Simulation summary

Calculations on the band of the bend of OH bonded to Si (mixed with the Si-O stretch of OH bonded to Si; the lower in wavenumber of 2 such; 2 modes per cell) at the reacting site after the step O-H* + (O)2Hf(C5H5)(NMe2)* → (O)3Hf(C5H5)* + HNMe2 (earlier: HfCp(NMe2)3 binds at O-H and loses NMe2 as HNMe2, then the grafted group loses NMe2 as HNMe2 to another O-H) on a-SiO2 surface at a coverage of 4.1 OH/nm² (cell covering 1.5 square nanometres) with r2SCAN+rVV10 (remark: not checked against measurements; one small patch, and a learned potential made the glass; the product may have lower forms) yield an IR band intensity per simulation cell (electric field along the surface normal) of 60 km/mol.